Simulation summary

Sr2Ca2I3Br5 [Cm] by DFT (LDA) (remark: doubtful: it includes the strain energy of another functional's geometry) => mixing enthalpy with respect to P2/m SrCaI4 and P2/m SrCaBr4 2.590 meV per atom